Computed values

With r2SCAN, we obtain for the point defect Se(O) (5-fold site) in perovskite VYO3 (Pnma, No. 62) (1 of 24 replaced) a lattice constant a of 5.717 Å, a lattice constant b of 7.648 Å, a lattice constant c of 5.338 Å, a mean distance from the doped site to its 2 nearest neighbours of 2.334 Å and a change in volume per atom of 3.946 %.

Calculations on the point defect Bi(S) (site 1 of 4) in ZnCdSSe (Pm, No. 6) (12.5% Bi substitution) with r2SCAN yield a lattice constant a of 7.062 Å, a lattice constant b of 4.070 Å, a lattice constant c of 13.70 Å, a mean distance from the doped site to its 4 nearest neighbours of 2.730 Å and a change in volume per atom of 2.614 %.

Calculations on the point defect Si(Bi) in BiMnSe2I (C2/m, No. 12) (16.7% Si substitution) with r2SCAN (remark: not the ground state) yield a lattice constant a of 13.54 Å, a lattice constant b of 4.070 Å, a lattice constant c of 10.26 Å, a mean distance from the doped site to its 5 nearest neighbours of 2.795 Å and a change in volume per atom of -0.161 %.

Calculations on Ru6Sc2B (Fm-3m, No. 225) with r2SCAN yield a lattice constant a of 7.997 Å, a density of 9.184 g/cm³, a mean distance to the nearest neighbour of 2.269 Å and a mean distance from Sc to its 12 nearest neighbours of 2.829 Å.

Calculations on Re substituting for Sn in SnS2 (I41/amd) (1 in 8) with r2SCAN yield a lattice constant a of 7.358 Å, a lattice constant c of 10.39 Å, a mean distance from the doped site to its 6 nearest neighbours of 2.429 Å and a change in volume per atom of -1.068 %.

With r2SCAN, we obtain for Zn3S2Te (Imm2) a lattice constant a of 3.990 Å, a lattice constant b of 11.96 Å and a lattice constant c of 5.604 Å.

Calculations on the point defect Al(Fe) (site 5 of 8) in NiCoFe8 (P3m1, No. 156) (12.5% Al substitution) with PBEsol (remark: doubtful) yield a lattice constant a of 2.477 Å, a lattice constant c of 19.53 Å, a mean distance from the doped site to its 12 nearest neighbours of 2.489 Å and a change in volume per atom of 4.308 %.

With PBEsol, we obtain for the point defect Ta(Mo) (site 2 of 2) in MoNaO2 (P-1, No. 2) (1 of 8 replaced) (remark: doubtful: the cells may differ in a second way, such as a distortion that only some of them made, so their differences needn't come from the stated change) a lattice constant a of 5.855 Å, a lattice constant b of 5.809 Å, a lattice constant c of 6.681 Å, a mean distance from the doped site to its 6 nearest neighbours of 2.121 Å and a change in volume per atom of 0.869 %.

With r2SCAN, we obtain for the point defect In(Al) (site 1 of 3) in Al3Ga3P4Sb2 (Cm, No. 8) (1 of 9 replaced) a lattice constant a of 13.38 Å, a lattice constant b of 4.036 Å, a lattice constant c of 11.43 Å, a mean distance from the doped site to its 4 nearest neighbours of 2.602 Å and a change in volume per atom of 1.201 %.

Calculations on the point defect Si(Sb) (site 1 of 3) in AlGa3In2Sb6 (P-4m2, No. 115) (1 of 12 replaced) with r2SCAN yield a lattice constant a of 4.409 Å, a lattice constant c of 18.73 Å, a mean distance from the doped site to its 4 nearest neighbours of 2.464 Å and a change in volume per atom of -2.152 %.

Calculations on AlSnBa2 (Cm, No. 8) with r2SCAN yield a lattice constant a of 8.019 Å, a lattice constant b of 4.629 Å, a lattice constant c of 9.822 Å, a density of 3.982 g/cm³, a mean distance to the nearest neighbour of 3.108 Å and a mean distance from Al to its 3 nearest neighbours of 2.776 Å.

Calculations on the point defect Li(Cd) in SnCdAsSb (R3m, No. 160) (1 of 7 replaced) with r2SCAN yield a lattice constant a of 4.440 Å, a lattice constant c of 21.96 Å, a mean distance from the doped site to its 4 nearest neighbours of 2.597 Å and a change in volume per atom of -1.379 %.